With r²SCAN with half a core hole, we obtain for an O atom (neighbours Ga at 1.82 Å (which has 4 O), In at 2.05 Å (5 O), In at 2.15 Å (6 O); 1.91 Å from the defect) at an O vacancy (charge +2; the missing O was bonded to 2 In, 1 Ga and 1 Zn; nearest metals In at 2.3 Å, In at 2.6 Å, Zn at 2.7 Å, Ga at 2.7 Å and In at 3.4 Å) in amorphous oxide with a metal composition of In:Ga:Zn = 2:3:1 (broadened by 1 eV, energy scale aligned to the experimental peak of ZnO) (remark: such values missed their lab check; a learned potential made the glass) a rising-edge energy at 0.25 Mb in the O K-edge absorption spectrum of 531.72 eV, a center of gravity of the O K-edge absorption from 528 to 548 eV of 538.81 eV, a 1st peak energy in O K-XANES (of 4 peaks) of 533.5 eV, an O K-edge photoabsorption peak location (no. 2 of 4) of 535.4 eV, a position of the 3rd of 4 oxygen K-edge X-ray absorption peaks of 538.4 eV and a X-ray absorption peak energy Ep (O K edge, 4th of 4 peaks) of 539.9 eV.

With r²SCAN with a full core hole, we obtain for an O atom (neighbours Zn at 2.04 Å (which has 4 O), In at 2.11 Å (5 O), In at 2.20 Å (6 O), In at 2.57 Å (6 O)) in amorphous ternary oxide containing indium and zinc in a mole ratio of 2 to 1 (pristine, quenched model 2, 1 eV broadening, energies calibrated against the measured ZnO peak) (remark: such values missed their lab check; a learned potential made the glass) a rising-edge energy at 0.25 Mb in the O K-edge absorption spectrum of 531.24 eV, a center of gravity of the O K-edge absorption from 528 to 548 eV of 537.93 eV, a 1st peak energy in O K-XANES (of 2 peaks) of 533.0 eV and an O K-edge photoabsorption peak location (no. 2 of 2) of 537.5 eV.

Calculations on an O atom (neighbours Ga at 1.94 Å (which has 4 O), Zn at 1.96 Å (4 O), Zn at 1.97 Å (4 O), Zn at 2.01 Å (3 O); 2.57 Å from the defect) at an O vacancy (charge +2; the missing O was bonded to 4 Zn; nearest metals Zn at 2.4 Å, Zn at 2.8 Å, Zn at 3.0 Å, Zn at 3.1 Å and Ga at 3.6 Å) in amorphous oxide with a metal composition of In:Ga:Zn = 1:3:6 (broadened by 1 eV, energy scale aligned to the experimental peak of ZnO) with LAK with a full core hole on r²SCAN geometries (remark: such values missed their lab check; a learned potential made the glass; includes a lasting rearrangement of the glass) yield a rising-edge energy at 0.25 Mb in the O K-edge absorption spectrum of 532.33 eV, a center of gravity of the O K-edge absorption from 528 to 548 eV of 538.61 eV, a 1st peak energy in O K-XANES (of 4 peaks) of 533.9 eV, an O K-edge photoabsorption peak location (no. 2 of 4) of 535.5 eV, a position of the 3rd of 4 oxygen K-edge X-ray absorption peaks of 537.3 eV and a X-ray absorption peak energy Ep (O K edge, 4th of 4 peaks) of 543.8 eV.

With LAK with a full core hole on r²SCAN geometries, we obtain for the O atom (of those within 4 Å) whose 1s level changes most at an O vacancy (charge 0) in amorphous oxide with a metal composition of In:Ga:Zn = 1:3:2 (remark: such values missed their lab check; a learned potential made the glass; some sites include a lasting rearrangement of the glass) an O K-edge onset for O bonded to 1 In + 2 Ga + 1 Zn (σ = 0.25 Mb, 1 eV broadening, calibrated to expt. ZnO peak, avg. of 4 sites) of 532.17 eV, an O K-edge onset for O bonded to 1 In + 1 Ga + 1 Zn (σ = 0.25 Mb, 1 eV broadening, calibrated to expt. ZnO peak, avg. of 3 sites) of 531.92 eV, a mean O K-edge centroid energy for 32 sites (528–548 eV window, 1 eV broadening, calibrated against the experimental ZnO peak) of 538.64 eV, a lowest O K-edge XAS centroid among 32 sites (528–548 eV window, 1 eV broadening, aligned to the experimental peak of ZnO) of 538.25 eV and an O K-edge absorption centroid (528–548 eV, 1 eV broadening, calibrated to the measured ZnO peak, maximum over 32 sites) of 539.14 eV.

Calculations on an O atom (of a hydroxyl; neighbours Ga at 1.90 Å (which has 5 O), Zn at 2.10 Å (4 O), Zn at 2.13 Å (4 O); H at 0.993 Å; 0.99 Å from the defect) at interstitial H (charge +1; as a hydroxyl; nearest metals Ga at 2.3 Å, Zn at 2.4 Å, Zn at 2.5 Å, Zn at 2.5 Å and Ga at 2.9 Å) in low-density amorphous structure of InGaZnO4 at 5.53 grams per cubic centimetre (broadened by 1 eV, energy scale aligned to the experimental peak of ZnO) with r²SCAN with a full core hole (remark: such values missed their lab check; a learned potential made the glass) yield a rising-edge energy at 0.25 Mb in the O K-edge absorption spectrum of 534.36 eV, a center of gravity of the O K-edge absorption from 528 to 548 eV of 539.47 eV and a position of the only O K-edge absorption peak of 537.5 eV.

Calculations on an O atom (neighbours Ga at 1.89 Å (which has 5 O), Ga at 1.92 Å (5 O), In at 2.17 Å (5 O)) in amorphous oxide with a metal composition of In:Ga:Zn = 2:1:2 (pristine, quenched model 6, 1 eV broadening, energies calibrated against the measured ZnO peak) with r²SCAN with a full core hole (remark: such values missed their lab check; a learned potential made the glass) yield a rising-edge energy at 0.25 Mb in the O K-edge absorption spectrum of 531.81 eV, a center of gravity of the O K-edge absorption from 528 to 548 eV of 538.76 eV, a 1st peak energy in O K-XANES (of 4 peaks) of 534.3 eV, an O K-edge photoabsorption peak location (no. 2 of 4) of 537.1 eV, a position of the 3rd of 4 oxygen K-edge X-ray absorption peaks of 539.7 eV and a X-ray absorption peak energy Ep (O K edge, 4th of 4 peaks) of 546.7 eV.

Calculations on an O atom (neighbours In at 2.14 Å (which has 4 O), In at 2.15 Å (5 O), In at 2.29 Å (5 O), In at 2.37 Å (6 O)) in amorphous ternary oxide containing indium and gallium in a mole ratio of 3 to 1 (pristine, quenched model 6, 1 eV broadening, energies calibrated against the measured ZnO peak) with r²SCAN with a full core hole (remark: such values missed their lab check; a learned potential made the glass) yield a rising-edge energy at 0.25 Mb in the O K-edge absorption spectrum of 531.46 eV, a center of gravity of the O K-edge absorption from 528 to 548 eV of 538.18 eV, a 1st peak energy in O K-XANES (of 3 peaks) of 532.8 eV, an O K-edge photoabsorption peak location (no. 2 of 3) of 537.6 eV and a position of the 3rd of 3 oxygen K-edge X-ray absorption peaks of 544.0 eV.

Calculations on an O atom (neighbours Ga at 1.87 Å (which has 4 O), Zn at 2.19 Å (4 O), In at 2.31 Å (5 O), In at 2.35 Å (5 O); 2.79 Å from the defect) at an O vacancy (charge +2; the missing O was bonded to 3 In and 1 Zn; nearest metals In at 2.4 Å, In at 2.4 Å, In at 2.4 Å, Zn at 2.9 Å and In at 3.2 Å) in amorphous oxide with a metal composition of In:Ga:Zn = 3:1:2 (broadened by 1 eV, energy scale aligned to the experimental peak of ZnO) with r²SCAN with a full core hole (remark: such values missed their lab check; a learned potential made the glass) yield a rising-edge energy at 0.25 Mb in the O K-edge absorption spectrum of 531.46 eV, a center of gravity of the O K-edge absorption from 528 to 548 eV of 538.46 eV, a 1st peak energy in O K-XANES (of 3 peaks) of 533.6 eV, an O K-edge photoabsorption peak location (no. 2 of 3) of 540.4 eV and a position of the 3rd of 3 oxygen K-edge X-ray absorption peaks of 545.9 eV.